Simulation summary

| formula | symmetry | case | theory | remark | substitution energy [eV] |
|---|---|---|---|---|---|
| GaInN2 | Cm | germanium dopant on an indium site (site 2 of 4), 1 in every 8 substituted | PBEsol | - | 0.20 |
| InPd3La2Si4 | P-4m2 | copper dopant on a palladium site (5-fold site), 1 in every 12 substituted | PET-OMat-S (machine-learned potential) | - | 1.05 |
| Rb4CdCl6 | R-3c | Na substituting for Rb (8-fold site), 1 in 16 | PBEsol | - | 0.76 |
| SnAuPt6 | P4/mmm | gallium dopant on a gold site, 1 in every 4 substituted | PBEsol | - | -2.04 |
| Ti3MgC | Pm-3m | copper dopant on a magnesium site, 1 in every 7 substituted | LDA | doubtful: it includes the strain energy of another functional's geometry | 0.01 |
| In4Se3S | Imm2 | antimony dopant on a selenium site (site 1 of 3), 1 in every 12 substituted | HSE06+D3(BJ) | - | 2.42 |
| beta-sodium azide | - | oxygen dopant on a nitrogen site (4-fold site), 1 in every 39 substituted | r2SCAN+D3(BJ)-ATM | doubtful: the cell's symmetry or starting geometry may have kept it from a lower structure | 1.10 |
| La3CaSe4 | Cmmm | sulfur dopant on a selenium site (next to 2 Ca and 4 La), 1 in every 16 substituted | PBEsol | - | -0.34 |
| Zn4Cd2S3Se3 | P3m1 | phosphorus dopant on a sulfur site (site 1 of 3), 1 in every 12 substituted | MACE-MPA-0+D3(BJ) (machine-learned potential) | - | 1.38 |
| ZrSbSe | C2/m | lead dopant on an antimony site, 1 in every 10 substituted | r2SCAN+SOC | doubtful: it includes the strain energy of another functional's geometry | 0.87 |
| Al8C3N4 | R-3m | indium dopant on an aluminum site (next to 1 N), 1 in every 24 substituted | rev-vdW-DF2 | doubtful: it includes the strain energy of another functional's geometry | 3.00 |
| BiO2 (bismuth dioxide) | Pnna | tin dopant on a bismuth site (site 1 of 2), 1 in every 16 substituted | HSE06 | doubtful: it includes the strain energy of another functional's geometry | 0.59 |
| L12 Pt3Ti | Pm-3m | scandium dopant on a platinum site, 1 in every 24 substituted | HSE06 | doubtful: it includes the strain energy of another functional's geometry | 0.27 |
| tetragonal SrTiO3 | I4/mcm | Si substituting for O (4-fold site), 1 in 24 | SevenNet-l3i5 (machine-learned potential) | - | 8.99 |
| Co8NbMg3 | P3m1 | copper dopant on a magnesium site (next to 12 Co, 3 Mg and 1 Nb), 1 in every 9 substituted | PBEsol | - | 0.57 |
| fcc iridium | Fm-3m | tantalum at a substitutional site, 1 in every 27 substituted | HSE06 | - | -3.17 |